Q: What does rev-vdW-DF2//r2SCAN+rVV10 give for the reaction O-Zr(C5H5)(OH)2* + H2O → O-Zr(OH)3* + CpH (co-reactant's ligand exchange; following O-H* + ZrCp(NMe2)3 → O-Zr(C5H5)(NMe2)2* + HNMe2 and then O-Zr(C5H5)(NMe2)2* + H2O → O-Zr(C5H5)(NMe2)(OH)* + HNMe2 and then O-Zr(C5H5)(NMe2)(OH)* + H2O → O-Zr(C5H5)(OH)2* + HNMe2; the grafted Zr is bonded to one O of the surface) on α-cristobalite SiO2(101) with 4.9 single silanols per nm² (1.63 nm² cell) (remark: not checked against measurements)?
A: The reactant adsorption energy (negative if bound) is -0.68 eV, the reaction energy with reactants and products at infinite separation is 0.28 eV, the energy of the separated products relative to the separated reactants for the best site identified is 0.22 eV, the ΔE_rxn from separated reactants to products still adsorbed on the surface is -0.22 eV and the energy required to desorb the gaseous product is 0.50 eV.

Task: estimate the r²SCAN result for the In(Hf)–Lu(Hf) center in m-HfO₂ (μ_tot(q = -1) = 1 μB, μ_tot(q = -2) = 0 μB, q = -2 in a metastable atomic configuration) (remark: one charge is never the lowest (negative U); the pair isn't bound at some charges; such values missed their lab check).
Answer: ħΩ (charge -1, -1/-2 configuration coordinate) 18 meV, lattice relaxation energy in charge state -2, starting from the relaxed structure of charge state -1 0.73 eV, HR factor, q = -2, starting at the q = -1 geometry 19, ħΩ (charge -2, -1/-2 configuration coordinate) 29 meV and emission FWHM at 0 K for electron capture in charge state -1 0.49 eV

Q: What does r²SCAN give for a Ga atom (bonded to 4 O; 3.34 Å from the defect) at interstitial H (charge +1; as a hydroxyl; nearest metals Ga at 2.4 Å, Ga at 2.4 Å, Ga at 2.8 Å, Ga at 3.0 Å and Ga at 3.3 Å) in Ga₂O₃ in the amorphous state (remark: such values missed their lab check; a learned potential made the glass)?
A: The ⁷¹Ga C_Q is 10.4 MHz and the η_Q is 0.36.

Task: estimate the optB88-vdW on rev-vdW-DF2 geometries result for an ordered monolayer of the thiol C2H6S (R-SH → RS* + H*, R = ethyl, H* on a surface anion) on bare TiO₂(110) in the rutile structure (remark: not checked against measurements; sensitive to the slab's thickness; a small difference, which magnifies errors; at one density or more, protons moved, so the layer isn't quite the equation's product).
Answer: energy change per molecule added on taking the packing density from 2.61 to 3.49 per nm² (negative if energy is released) -1.0 eV

Q: What does r2SCAN ΔSCF give for B on Al's site next to Hf on Al's site in wurtzite AlN [P63mc] (charge -1, atom: N with 1 B at 1.67 Å, 2 Al at 1.89 Å and 1 Hf at 2.07 Å, 1.7 Å from the defect) (remark: such values missed their lab check; the ground state's spin is unsure)?
A: The N 1s core-level shift (CLS) referenced to the ideal bulk crystal is -0.49 eV, the N 1s initial-state CLS vs. defect-free bulk is -0.13 eV and the screening contribution to the N 1s binding-energy shift with respect to the pristine crystal is -0.36 eV.

Task: estimate the r2SCAN ΔSCF on HSE06 geometries result for a Si atom (bonded to 1 P at 2.29 Å and 3 Si at 2.34 to 2.41 Å; bonded to the added P; 1.9 Å into the Si from the interface) at a Si dangling bond (backed by three Si, a model of the Pb1 centre) with P in place of the Si (charge 0; 0.6 Å into the Si from the interface) in a stack of (001)Si/SiO₂ structure (remark: atoms' shifts narrowly missed their lab check; one small model of the interface; the frozen core made Si's shifts 12% too large in test molecules).
Answer: silicon 2p core-electron binding energy relative to its average inside the Si with the defect absent 0.31 eV

Q: What does binary-encounter-Bethe (BEB) theory on Hartree-Fock orbitals with an ωB97M-V threshold give for gaseous Ge(NH2)2 (name: diamidogermanium) (remark: this method missed its lab check; its ionization threshold is unsure)?
A: The total electron-impact ionization cross section at the peak is 8.67 Å².

Task: estimate the TASK result for interstitial silicon near the interface of SiO₂ on Si₃N₄ (1.8 Å into the amorphous SiO2 from interface 1, bonded to 1 N + 2 O + 1 Si at charge +2, bonded to 2 O + 2 Si at charge 0) (remark: one site in one model; includes a wider rearrangement of the stack; the defect moves or rebonds away from this site; not converged with the cell's size; the same calculation in HSE06 missed its lab check).
Answer: thermodynamic transition level ε(+2/0) relative to the valence band maximum of amorphous Si₃N₄ 1.03 eV

Q: What does DD-PBE0 on HSE06 geometries give for the Te(As)–V(Ga) center in zinc-blende AsGa [F4̄3m, cubic] (charge -1, spin 1/2, about Cs symmetry, nucleus: As with 3 Ga at 2.42 to 2.45 Å, 3.68 Å from the atom with the most spin, mean of 2 alike) (remark: sensitive to the k-mesh; the isotropic part lacks core polarization)?
A: The ⁷⁵As isotropic hyperfine coupling constant a_iso is 86.8 MHz and the ⁷⁵As dipolar hyperfine coupling A_dip (A∥ = A_iso + 2A_dip) is 16.8 MHz.

Q: What does ωB97X-D3(BJ) give for the reactant complex of the gas-phase protolysis ScBr2I + HI → ScBrI2 + HBr (singlet)?
A: The H-Br bond distance (bond that forms during the reaction) is 4.23 Å and the Mayer bond index of the H-Br bond that the reaction creates is 0.00.

Q: What does PBEsol on HSE06 geometries give for the Zn(Si)–Coᵢ center in Si-I (charge -1, spin 1, about C3v symmetry, nucleus: Si with 4 Si at 2.35 to 2.36 Å, 4.6 Å from the atom with the most spin, mean of 3 alike)?
A: The spin-up minus spin-down electron count in the atom's Voronoi cell is 0.006 electrons.

Task: estimate the r2SCAN with a full core hole result for an O atom (neighbours In at 1.99 Å (which has 4 O), In at 2.02 Å (5 O), Ga at 2.05 Å (5 O); 2.85 Å from the defect) at an O vacancy (charge +2; the missing O was bonded to 1 In and 2 Ga; nearest metals Ga at 2.4 Å, In at 2.5 Å, Ga at 2.5 Å, In at 3.1 Å and Ga at 3.6 Å) in amorphous ternary oxide containing indium and gallium in a mole ratio of 1 to 2 (1 eV line broadening, absolute energy scale set by the measured peak of ZnO) (remark: not checked against measurements; a learned potential made the glass; includes a lasting rearrangement of the glass).
Answer: peak absorption cross section at the oxygen K edge (1st peak out of 5) 0.69 Mb, O K-edge absorption cross section at the 2nd of 5 peaks 0.59 Mb, O K-edge absorption cross section at the 3rd of 5 peaks 0.59 Mb, photoabsorption cross-section σ at O K-edge peak 4 of 5 0.63 Mb and photoabsorption cross-section σ at O K-edge peak 5 of 5 0.64 Mb

Q: What does r2SCAN+rVV10 give for a neutral N atom on Si's site in clean Si(001)-2×1, strained by +1.5% in its plane (2.44 nm² cell) (remark: includes a rearrangement of the surface)?
A: The average bond length between N in the outermost atomic layer and its host neighbors is 1.82 Å, the average N bond length to host neighbours, layer 3 (between dimer rows) is 1.84 Å, the ⟨d(N–host)⟩, layer 3, under a dimer row is 1.96 Å, the mean N–host bond length at a layer-4 site between the dimer rows is 1.85 Å, the mean nearest-neighbour N–host distance in the fourth atomic layer, below a dimer row is 1.83 Å and the average N–host bond length for N in the sixth atomic layer is 2.03 Å.

Task: estimate the r2SCAN ΔSCF on r2SCAN+rVV10 geometries result for an N atom (in C8H21N2Si; bonded to 2 C and Si; one of 2 alike) of reacted SiH2(NEt2)2 (split into C8H21N2Si (on O) and H (on Mo)) on (110) surface of molybdenum with a 2×1 superstructure of oxygen in threefold hollows at half-monolayer coverage (adsorbate coverage of 0.55 per nm²) (remark: not checked against measurements; other products may be lower).
Answer: core-level N 1s binding-energy shift (relative to N bonded to 2 C and Si in gaseous SiH2(NEt2)2, after adding the adsorbate-free surface's work function) -0.34 eV, initial-state part of the N 1s shift (relative to N bonded to 2 C and Si in gaseous SiH2(NEt2)2, after adding the adsorbate-free surface's work function) 1.19 eV and final-state (screening) part of the N 1s shift (relative to N bonded to 2 C and Si in gaseous SiH2(NEt2)2, after adding the adsorbate-free surface's work function) -1.53 eV

Task: estimate the r2SCAN on r2SCAN+rVV10 geometries result for a free-standing (111) slab of polar orthorhombic (Pca21) Hf₀.₅Zr₀.₅O₂ with 6 cation layers (polar axis c, Hf and Zr in alternate planes, with 1 × (OH⁻ added on the positive face and H⁺ added on the negative face), doped with 1 Ge for Hf per 45 Å² cell, dopants in the outermost cation layer at the polarization's positive face) (remark: the same calculation in r2SCAN+rVV10 missed its lab check).
Answer: E_seg(Ge) vs. slab center, negative means segregation is favored -0.745 eV per Ge

Task: estimate the ωB97X-D3(BJ) result for the reactant complex of the gas-phase protolysis MoO(NH2)3Cl + NH3 → MoO(NH2)4 + HCl (singlet).
Answer: H-Cl bond distance (bond that forms during the reaction) 2.46 Å and Mayer bond index of the H-Cl bond that the reaction creates 0.06

Q: What does r2SCAN+rVV10 give for polar orthorhombic (Pca21) ZrO2 with Ge on 3.12% of the cation sites and Ce on 3.12% of the cation sites (stress-free, one quasi-random Zr30GeCeO64 cell)?
A: The effective coordination number of germanium is 5.7, the d_mean(Ge), bond length is 1.934 Å, the effective coordination number of zirconium is 6.6, the d_mean(Zr), bond length is 2.143 Å, the effective coordination number of cerium is 6.7 and the d_mean(Ce), bond length is 2.261 Å.

Task: estimate the RPBE on r2SCAN geometries result for Re interstitial in a-Ru₅₀Ti₅₀ (initial guess: largest voids, structure relaxed, mean across sites) (remark: the same calculation in r2SCAN missed its lab check; a learned potential made the glass; other atoms move most in some hops; single hops understate the barrier to diffusion).
Answer: min E_m (single hop) 1.00 eV

Task: estimate the ωB97X-D3(BJ) result for the initial complex of InF₃ with BCl₃ on the gas-phase ligand-exchange pathway to InClF₂ + BCl₂F (spin singlet).
Answer: length of the In–F bond that is cleaved in the reaction 1.94 Å, MBO of the In–F bond that breaks in the reaction 0.85, length of the B–Cl bond that is cleaved in the reaction 1.78 Å, MBO of the B–Cl bond that breaks in the reaction 1.14, In-Cl bond distance (bond that forms during the reaction) 2.69 Å and Mayer bond index of the In-Cl bond that the reaction creates 0.27

Task: estimate the RPBE//r2SCAN+rVV10 result for the etch step *TaOF + *F → TaOF2(g) (the Ta is an adatom, and takes F from the terrace) on Ta(110) with a terrace F density of 0.8 per nm² (in-plane supercell area: 1.23 nm2) (remark: not checked against measurements; a higher saddle may lie on the way; its electronic state is in doubt).
Answer: activation energy 0.73 eV

Q: What does r2SCAN-D4/SMD//B3LYP-D4 give for the reaction in which H₃PO₄ cleaves the B–O bond of the borosilicate glass model fragment BF₂-OSi(OH)₃ in an aqueous medium (extra explicit waters: 3, etchant: 1 M, mechanism: associative) (remark: this method missed its lab check; no saddle was found, so a constrained structure stands in for it)?
A: The relative Gibbs energy of TS2 (B-O cleavage and H transfer, 25 °C, separated reactants = 0) is 32.4 kJ/mol.

Q: What does binary-encounter-Bethe (BEB) theory on G0W0 levels//ωB97X-D3(BJ) give for gaseous RuOI2 (name: diiodooxoruthenium) (remark: not checked against measurements; a ground state's spin is unsure)?
A: The Maxwellian electron-impact ionization rate coefficient at T_e = 2 eV is 8.6e-16 m³/s, the Maxwellian electron-impact ionization rate coefficient at T_e = 3 eV is 6.1e-15 m³/s, the Maxwellian electron-impact ionization rate coefficient at T_e = 5 eV is 3.4e-14 m³/s and the Maxwellian electron-impact ionization rate coefficient at T_e = 10 eV is 1.5e-13 m³/s.

Task: estimate the r²SCAN result for an O atom (bonded to 3 Ga; 3.81 Å from the defect) at interstitial H (charge -1; as a hydroxyl; nearest metals Ga at 2.4 Å, Ga at 2.5 Å, Ga at 2.5 Å, Ga at 2.7 Å and Ga at 2.8 Å) in amorphous ternary oxide containing indium and gallium in a mole ratio of 1 to 5 (remark: not checked against measurements; a learned potential made the glass; metals trap two of the electrons, and in HSE06 such forms are almost never as stable as charge +1; without the cell's charged background, about 0.2 eV higher per unit of positive charge; with the core hole its sign may differ).
Answer: initial-state ΔBE(O 1s) vs. the O mean in the defect-free film 0.03 eV and O 1s binding energy shift in the initial-state approximation, relative to the same atom without the defect 0.03 eV

Task: estimate the HSE06 result for interstitial oxygen in amorphous indium gallium zinc oxide (In:Ga:Zn = 4:2:3) (remark: a learned potential made the glass; not checked against measurements; it may sooner change its charge at some sites; a lower hop is often missed; the sites that gave a value needn't be typical).
Answer: standard deviation over sites of the lowest single-hop barrier (charge -2, the spare oxide ion moves on) 0.32 eV

Task: estimate the r2SCAN on HSE06 geometries result for a Mn(Ga) center in wurtzite GaN [P6₃mc, hexagonal] (Q = +1, S = 3/2, point group ~Cs).
Answer: sum of Ga atomic spin populations 0.12 electrons, sum of Mn atomic spin populations 2.90 electrons and sum of N atomic spin populations -0.02 electrons

Q: What does r2SCAN molecular dynamics give for the recoil ejection of TiO2 from the surface of O/TiN(100) at a coverage of 5.6 atoms/nm² on the initially bare surface (single trajectory, E_recoil = 16.89 eV, TiO₂ with its bridging ligands kicked collectively along the outward normal, 2 Ti–N + 2 O–Ti bonds to the surface, Ti depth 1.04 Å below the top atom, cell area 0.71 nm², 0 K)?
A: The rise in potential energy 8.41 fs into the simulation is 2.31 eV, the rise in potential energy 17.26 fs into the simulation is 5.25 eV, the rise in potential energy 28.59 fs into the simulation is 8.05 eV, the rise in potential energy 40.54 fs into the simulation is 9.87 eV, the rise in potential energy 56.41 fs into the simulation is 11.74 eV and the rise in potential energy 73.26 fs into the simulation is 12.69 eV.

Q: What does r2SCAN+rVV10 give for the etch step *Zr + *OH + HF(g) + HF(g) → *Zr-F + HF(g) + H2O(g) (HF turning OH into H2O, with a second HF as the proton's relay) on hydroxylated m-ZrO₂(1̄11), 2.3 terminal OH, 2.3 bridging OH and 2.3 H₂O nm⁻² (lateral cell size: 1.33 nm²)?
A: The energy of the highest occupied state of the initial slab, referenced to vacuum is -6.65 eV, the LUMO level of the slab before the etch step (E_vac = 0) is -2.17 eV, the vacuum-referenced energy of the slab's highest occupied state after reaction and desorption of any volatile product is -6.77 eV and the slab LUMO energy vs. vacuum after reaction, with any gas-phase product removed is -2.30 eV.

Task: estimate the ωB97X-D3(BJ) result for the transition state of the gas-phase protolysis TiCl2F2 + HF → TiClF3 + HCl (singlet path).
Answer: length of the forming H–Cl bond 1.52 Å and Mayer bond order of the forming H-Cl bond 0.52

Q: What does HSE06 on r2SCAN geometries give for a Zn atom (neighbours O at 1.93, 2.02 and 2.02 Å; nearest metal Zn at 2.65 Å; 1.85 Å from the defect) at an O vacancy holding one H (charge 0; as H on metal; the missing O was bonded to 1 Ga and 3 Zn; nearest metals Zn at 1.8 Å, Ga at 1.9 Å, Zn at 1.9 Å, Zn at 2.0 Å and Zn at 3.7 Å) in amorphous ternary oxide containing gallium and zinc in a mole ratio of 1 to 1 (remark: a learned potential made the glass; it may ionize in a larger cell; this form is never the stable one in HSE06)?
A: The l = 0 component of the spin population in the atom's PAW augmentation sphere is 0.085 electrons, the on-site p spin magnetisation within the PAW radius is 0.065 electrons and the spin-up minus spin-down d occupation in the atom's PAW sphere is 0.005 electrons.

Q: What does ωB97M-V//ωB97X-D3(BJ) give for the gas-phase dissociation Hf(NiPr2)(OMe)3⁺ → Hf(NiPr2)(OMe)2⁺ (rearranged) + OCH3 (remark: not checked against measurements)?
A: The dissociation energy (T = 0 K) is 3.53 eV.

Q: What does RPBE//rev-vdW-DF2 give for CF₂C(OH)CHC(CF₃)OH on the Al/Cu-terminated η2-CuAl(001) surface, with a the longest and b the shortest cell axis (remark: the same calculation in rev-vdW-DF2 missed its lab check on binding energies)?
A: The ΔG_ads (harmonic approximation, 200 °C, 10 Pa) is 0.71 eV, the ΔG_ads (harmonic approximation, 300 °C, 10 Pa) is 1.04 eV and the ΔG_ads (harmonic approximation, 400 °C, 10 Pa) is 1.36 eV.

Q: What does HSE06 ΔSCF on r2SCAN+rVV10 geometries give for an O atom (in C10H14IrO4; bonded to C and Ir; O-C 1.28 Å, O-Ir 2.04 Å) of the adsorbed product of the step O-H* + Ir(acac)3 → O-Ir(acac)2* + Hacac on hydroxylated α-Al₂O₃(0001) surface with 15.3 bridging OH groups per nm² (adsorbate coverage of 0.73 per nm²) (remark: its lab check passed, but had no case like this; the product may have lower forms)?
A: The BE(O 1s) relative to E_vac of the surface prior to adsorption (single-line experimental calibration) is 535.26 eV and the O 1s chemical shift referenced to the substrate's own O 1s line is 1.11 eV.